First-principles data

According to GGA-PBEsol, Cd2SSe (space group I-42d) has a formation energy of -0.60 eV per atom.
According to r2SCAN+D4, Ba4SbTe2Cl (space group I4/mmm) (remark: doubtful: it includes the strain energy of another functional's geometry) has a formation energy of -2.01 eV per atom.
According to r²SCAN, BeCd3S2Te2 (space group Cm) has a formation energy of -0.64 eV per atom.
According to MACE-MPA-0+D3(BJ) (machine-learned potential), Cu2CdSiTe2S2 (space group Fmm2) has a formation energy of -0.31 eV per atom.
At the MS-B86bl level, ZrPd2In (space group Fm-3m) shows a formation energy of -0.77 eV per atom.
At the HSE level, TiTe2 (space group Fd-3m) (remark: doubtful: it includes the strain energy of another functional's geometry) shows a formation energy of -0.80 eV per atom. As measured, TiTe2 (P-3m1) has a formation enthalpy of -50.9 kcal/mol, or -0.736 eV/atom.
According to MACE-MPA-0 (machine-learned potential), HfSH2 (space group Pmn21) has a formation energy of -0.92 eV per atom.
According to HSE, Cs₂BaMnBr₆ (space group P3̄m1) has a formation energy of -1.94 eV per atom.
At the GGA-PBEsol level, MnNiPdSe6 (space group P312) (remark: not the ground state; doubtful: it includes the strain energy of another functional's geometry) shows a formation energy of -0.34 eV per atom.
According to vdW-DF2, Cu2ZnSnSeTe3 (space group Cm) has a formation energy of -0.29 eV per atom.
At the r2SCAN+D3(BJ) level, CsKTl₂O₂ (space group Cm) shows a formation energy of -1.11 eV per atom.
At the rVV10 level, NbBTe (space group R-3m) shows a formation energy of -0.48 eV per atom.
At the LDA level, Ba₄GeP (space group P4/mmm) shows a formation energy of -0.68 eV per atom.
According to PET-OMat-S (machine-learned potential), ScAlNAs (space group R3m) has a formation energy of -0.78 eV per atom.
At the LDA level, Ti₂SnS₂Se₄ (space group P3m1) (remark: doubtful: it includes the strain energy of another functional's geometry) shows a formation energy of -0.91 eV per atom.
At the r²SCAN level, PdAl₂ (space group Fm3̄m) shows a formation energy of -0.64 eV per atom.
According to r2SCAN+D3(BJ)-ATM, BaGa₂SiSe₆ (space group P1) (remark: doubtful: it includes the strain energy of another functional's geometry) has a formation energy of -1.06 eV per atom.
According to r²SCAN, Ag₂B₂SeS₃ (space group P1) has a formation energy of -0.28 eV per atom.
According to LDA, La₂GaNiB₂N₂ (space group P4̄m2) has a formation energy of -1.09 eV per atom.
According to TM, HfTaCu (space group I4mm) (remark: doubtful: it includes the strain energy of another functional's geometry) has a formation energy of 0.05 eV per atom.
According to AM05, ZrAu₄Ag (space group C2/m) has a formation energy of -0.33 eV per atom.
According to GGA-PBEsol, LiBa₂AgAs₂ (space group P6̄m2) has a formation energy of -0.90 eV per atom.
According to RPA@PBEsol, Ir₂CuAl (space group Fm3̄m) (remark: doubtful: it includes the strain energy of another functional's geometry) has a formation energy of -0.36 eV per atom.
At the N12 level, PbCd₂S₃ (space group Imm2) (remark: doubtful: it includes the strain energy of another functional's geometry) shows a formation energy of -0.44 eV per atom.